Calculations on the barium niobium tin oxide Ba2NbSnO6 (#123) (-2.25% biaxial strain parallel to (001), zero out-of-plane strain) with PET-MAD-S 1.6 (machine-learned potential) yield a total energy per atom referenced to zero strain of 17.93 meV atom⁻¹ and an average in-plane stress (tensile positive) of -9.745 GPa.
Calculations on Bi2RuFeO6 (R3) (+2% biaxial strain in the (0001) plane, other dimensions held) with PBEsol yield a spin polarization near the Fermi level of 22.25 %, a highest spin magnetic moment among all atomic sites of 3.640 μ_B, a total energy per atom referenced to zero strain of 10.96 meV atom⁻¹ and an average in-plane stress (tensile positive) of 7.276 GPa.
With PBEsol, we obtain for YLuScAlO6 (#146) (using the LuInScAlO6 cell parameters) a harmonic mean of the directional hole effective masses of 1.902 m₀.
With rev-vdW-DF2, we obtain for B6N5As (#189) (remark: doubtful) a calculated band-gap energy of 0.9 eV.
Calculations on ordered Sc0.75In0.25N (#12) with PBEsol yield an average volume per atom of 12 Å³/atom.
Calculations on Zr3HfO8 (P-4m2) (-2% biaxial strain in the (001) plane) with PBEsol yield a harmonic mean of the directional hole effective masses of 1.134 m₀, a total energy per atom referenced to zero strain of 17.14 meV atom⁻¹ and an average in-plane stress (tensile positive) of -12.37 GPa.
Calculations on W2MoSi6 (C2/m) (+1% biaxial strain in the (010) plane) with r2SCAN yield a length of lattice vector a of 8.527 Å, a cell parameter along the b axis of 3.192 Å, a lattice parameter c of 9.728 Å, a mass per unit volume of 8.574 g/cc, an average nearest-neighbor distance ⟨dNN⟩ of 2.604 Å and a shortest center-to-vertex distance in the Si coordination polyhedron of 2.596 Å.
Calculations on IrCo2NiAl4 intermetallic (#47) ((001) in-plane biaxial strain of -1.5%) with MACE-MPA-0 (machine-learned potential) yield a total energy per atom referenced to zero strain of 4.478 meV atom⁻¹ and an average in-plane stress (tensile positive) of -3.821 GPa.
With PBEsol, we obtain for Ca2PBr (#187) a ΔEf of -1.4 eV atom⁻¹.
With PBEsol, we obtain for ordered Zr0.5Hf0.5N (#166) a calculated band-gap energy of 0.0 eV.
Calculations on ordered Hf0.4Zr0.6C (#166) ((10-10) in-plane biaxial strain of -1%) with PET-OMat-S (machine-learned potential) yield an average volume per atom of 13 Å³/atom.
With rVV10, we obtain for ordered W0.5Mo0.5O3 (#38) (remark: doubtful) a lattice parameter c of 14.35 Å.